DFT results

According to PBEsol+D3(BJ), In3TeS2 (space group C2/m) has a ΔEf of -0.5 eV atom⁻¹.
According to DFT (LDA), SnPbGe2Si8 (space group P1) (remark: doubtful: it includes the strain energy of another functional's geometry) has a ΔEf of 0.1 eV atom⁻¹.
At the DFT-HSE06 level, Sn3Ag2Ca (space group P6/mmm) shows a ΔEf of -0.1 eV atom⁻¹.
At the optB86b-vdW level, Pb3Sn5Si2 (space group Cm) (remark: doubtful: it includes the strain energy of another functional's geometry) shows a ΔEf of 0.2 eV atom⁻¹.
According to DFT-r2SCAN, AgSr2 (space group I4/mcm) has a ΔEf of -0.2 eV atom⁻¹.
According to PET-OMat-S (machine-learned potential), Ag2ScSi2 (space group I4/mmm) has a ΔEf of -0.3 eV atom⁻¹.
At the vdW-DF3-opt2 level, YAl2Si2 (space group C2/m) (remark: doubtful: it includes the strain energy of another functional's geometry) shows a ΔEf of -0.3 eV atom⁻¹.
According to DFT-HSE06, InGa2Al3As6 (space group P3m1) (remark: doubtful: the cell isn't fully relaxed) has a ΔEf of -0.5 eV atom⁻¹.
According to BEEF-vdW, CaCd3Zn (space group I4mm) has a ΔEf of -0.2 eV atom⁻¹.
At the DFT-HSE06 level, ScIn2AlO6 (space group C2/m) shows a ΔEf of -2.4 eV atom⁻¹.
At the DFT-HSE06 level, Ti2ZrC (space group Cmmm) shows a ΔEf of -0.5 eV atom⁻¹.
At the optB88-vdW level, InAgPdPt (space group Pmmm) shows a ΔEf of -0.3 eV atom⁻¹.
At the DFT-PBEsol level, Cu2AuLa3 (space group P4/mmm) shows a ΔEf of -0.3 eV atom⁻¹.
According to DFT-r2SCAN, InAu2Ag (space group P4/mmm) has a ΔEf of -0.1 eV atom⁻¹.
At the DFT-r2SCAN level, Zn4MnZr (space group F-43m) shows a ΔEf of -0.2 eV atom⁻¹.
At the PET-MAD-S 1.6 (machine-learned potential) level, ordered Na0.5Li0.5TaS2 (space group P-3m1) shows a ΔEf of -1.4 eV atom⁻¹.
At the DFT-PBEsol level, TaLiSe3 (space group R3c) shows a ΔEf of -0.8 eV atom⁻¹.
According to MS2, NaH (sodium hydride) (space group Fm-3m) (remark: doubtful: it includes the strain energy of another functional's geometry) has a ΔEf of -0.3 eV atom⁻¹. As measured, it has a formation enthalpy of -56.275 kJ/mol (298.15 K).
According to DFT-HSE06, AlZrSc2N (space group P4/mmm) (remark: doubtful: it includes the strain energy of another functional's geometry) has a ΔEf of -1.1 eV atom⁻¹.
At the DFT-PBEsol level, YNiGa (space group P63/mmc) shows a ΔEf of -0.6 eV atom⁻¹.
At the vdW-DF3-opt2 level, SnGaYZn (space group Pmmm) (remark: doubtful: it includes the strain energy of another functional's geometry) shows a ΔEf of -0.5 eV atom⁻¹.
According to SevenNet-l3i5 (machine-learned potential), ordered Y2Hf0.5Zr0.5Zn3 (space group C2/m) has a ΔEf of -0.3 eV atom⁻¹.
According to r2SCAN+rVV10, kesterite ZnAg2GeS4 (space group I-4) (remark: doubtful: it includes the strain energy of another functional's geometry) has a ΔEf of -0.5 eV atom⁻¹. Experimentally, ZnAg2GeS4 (phase not stated) has a formation enthalpy of -449.2 kJ/mol (298 K).
According to DFT-PBEsol, LiKSe (space group P4/nmm) has a ΔEf of -1.2 eV atom⁻¹.